Computed values

r²SCAN+rVV10 gives an AbbA BaC-stacked antiparallel heterobilayer of MgCl2 on GaS (sites lettered from the bottom, anions in capitals, strained to a common lattice) (remark: not checked against measurements) an interlayer spacing between the facing atomic planes of 3.187 Å, an electrostatic potential step (vacuum above minus below) of 86.5 mV, an interlayer shear mode of rigid layers of 17.9 cm-1, an interlayer breathing mode of rigid layers of 37.2 cm-1 and an electron transfer from the lower layer to the upper of -2.12 ×10¹² cm⁻². r²SCAN+rVV10 predicts that an antiparallel bilayer of GaSe-type AlS on GaS in AbbA BaaB stacking (sites lettered from the bottom, anions in capitals, strained to a common lattice) (remark: not checked against measurements) has an interlayer spacing between the facing atomic planes of 3.243 Å, an electrostatic potential step (vacuum above minus below) of 17.4 mV, an interlayer shear mode of rigid layers of 17.7 cm-1, an interlayer breathing mode of rigid layers of 35.3 cm-1 and an electron transfer from the lower layer to the upper of -0.47 ×10¹² cm⁻². LDA gives a vdW bilayer of In2S3 with α-In2Se3-type layers stacked AcBbA BcCaB and their four-coordinate sides in contact (under a vertical pressure of 4 GPa, sites lettered from the bottom, anions in capitals) (remark: not checked against measurements; a layer's own planes slip at some shifts, so it may keep its form only by symmetry) an interlayer spacing between the facing atomic planes of 2.431 Å, an electrostatic potential step (vacuum above minus below) of 17.2 mV, an interlayer shear mode of rigid layers of 27.5 cm-1, an interlayer breathing mode of rigid layers of 46.3 cm-1 and a mean electrostatic potential at the upper layer's atoms minus the lower's of 19.1 mV. LDA gives a bilayer of α-In2Se3-type Al2Te3 (fourfold side down) in AbBcA BaAcB stacking (sites lettered from the bottom, anions in capitals) (remark: not checked against measurements; rough, as the gap is nearly or fully closed) an interlayer spacing between the facing atomic planes of 3.310 Å, an electrostatic potential step (vacuum above minus below) of -2079.8 mV, an interlayer shear mode of rigid layers of 12.7 cm-1 and an interlayer breathing mode of rigid layers of 22.1 cm-1. LDA predicts that a bilayer of H-WSTe (Te-W-S from the bottom) on H-WSTe (S-W-Te from the bottom) in AbA BcB stacking (sites lettered from the bottom, anions in capitals) (remark: not checked against measurements) has an interlayer spacing between the facing atomic planes of 3.528 Å, an electrostatic potential step (vacuum above minus below) of -21.1 mV, an interlayer shear mode of rigid layers of 14.8 cm-1, an interlayer breathing mode of rigid layers of 23.6 cm-1, a splitting of the top two valence bands at K of 51 meV and a mean electrostatic potential at the upper layer's atoms minus the lower's of -15.6 mV. LDA predicts that a bilayer of SnSSe (Se-Sn-S from the bottom) on ZrSe2 in AbC AbC stacking (sites lettered from the bottom, anions in capitals, strained to a common lattice) (remark: not checked against measurements; rough, as the gap is nearly or fully closed) has an interlayer spacing between the facing atomic planes of 2.820 Å, an electrostatic potential step (vacuum above minus below) of -292.9 mV, an interlayer shear mode of rigid layers of 18.8 cm-1 and an interlayer breathing mode of rigid layers of 35.8 cm-1. r²SCAN+rVV10 predicts that a bilayer of ZrSSe (Se-Zr-S from the bottom) on ZrSe2 in AbC AbC stacking (sites lettered from the bottom, anions in capitals, strained to a common lattice) (remark: not checked against measurements) has an interlayer spacing between the facing atomic planes of 3.078 Å, an electrostatic potential step (vacuum above minus below) of 82.2 mV, an interlayer shear mode of rigid layers of 18.1 cm-1, an interlayer breathing mode of rigid layers of 33.6 cm-1 and an electron transfer from the lower layer to the upper of 0.19 ×10¹² cm⁻². optB86b-vdW predicts that a bilayer of GaSe-type Ga2SSe (Se-Ga-Ga-S from the bottom) on HfS2 in AbC AbbA stacking (sites lettered from the bottom, anions in capitals, strained to a common lattice) (remark: not checked against measurements; sensitive to the choice of valence shells) has an interlayer spacing between the facing atomic planes of 3.079 Å. r²SCAN+rVV10 predicts that a bilayer of WSiGeN4 (N-Ge-N-W-N-Si-N from the bottom) on WSi2N4 in AbBcBbA BcCaCcB stacking (sites lettered from the bottom, anions in capitals, strained to a common lattice) (remark: not checked against measurements) has an interlayer spacing between the facing atomic planes of 2.916 Å, an electrostatic potential step (vacuum above minus below) of 682.2 mV, an interlayer shear mode of rigid layers of 16.2 cm-1, an interlayer breathing mode of rigid layers of 27.6 cm-1 and an electron transfer from the lower layer to the upper of -2.49 ×10¹² cm⁻². r²SCAN+rVV10 predicts that a bilayer of SnSSe (Se-Sn-S from the bottom) on SnSSe (S-Sn-Se from the bottom) in AbC AcB stacking (sites lettered from the bottom, anions in capitals) (remark: not checked against measurements) has an interlayer spacing between the facing atomic planes of 3.178 Å, an electrostatic potential step (vacuum above minus below) of 3.0 mV, an interlayer shear mode of rigid layers of 16.5 cm-1, an interlayer breathing mode of rigid layers of 28.3 cm-1, a mean electrostatic potential at the upper layer's atoms minus the lower's of 2.9 mV and an electron transfer from the lower layer to the upper of 0.08 ×10¹² cm⁻². rev-vdW-DF2 gives a pair of parallel-oriented MoSi2N4 septuple layers stacked AbBcBbA BcCaCcB from bottom to top (at -4% biaxial strain, sites lettered from the bottom, anions in capitals) (remark: not checked against measurements) an interlayer spacing between the facing atomic planes of 2.990 Å, an electrostatic potential step (vacuum above minus below) of 85.2 mV, an interlayer shear mode of rigid layers of 15.4 cm-1, an interlayer breathing mode of rigid layers of 32.3 cm-1 and a mean electrostatic potential at the upper layer's atoms minus the lower's of 82.8 mV. optB86b-vdW gives a parallel GaSe-type InS/SnSe2 heterobilayer (InS on top) in AbC/AbbA stacking (sites lettered from the bottom, anions in capitals, strained to a common lattice) (remark: not checked against measurements; sensitive to the choice of valence shells) an interlayer spacing between the facing atomic planes of 2.949 Å. rev-vdW-DF2 gives a bilayer of boron phosphide on WSSe (S-W-Se from the bottom) in AbA Bc stacking (sites lettered from the bottom, anions in capitals, strained to a common lattice) (remark: not checked against measurements; sensitive to the choice of valence shells) an interlayer spacing between the facing atomic planes of 3.353 Å. r²SCAN+rVV10 predicts that a parallel bilayer of H-WTe2 on HfS2 in AbC AbA stacking (sites lettered from the bottom, anions in capitals, strained to a common lattice) (remark: not checked against measurements; rough, as the gap is nearly or fully closed) has an interlayer spacing between the facing atomic planes of 3.290 Å, an electrostatic potential step (vacuum above minus below) of 285.9 mV, an interlayer shear mode of rigid layers of 13.8 cm-1, an interlayer breathing mode of rigid layers of 26.1 cm-1 and an electron transfer from the lower layer to the upper of -7.96 ×10¹² cm⁻². optB86b-vdW gives a bilayer of GaSe-type Ga2SSe (Se-Ga-Ga-S from the bottom) on GaSe-type Ga2SSe (S-Ga-Ga-Se from the bottom) in AbbA BccB stacking (sites lettered from the bottom, anions in capitals) (remark: not checked against measurements; sensitive to the choice of valence shells) an interlayer spacing between the facing atomic planes of 3.247 Å.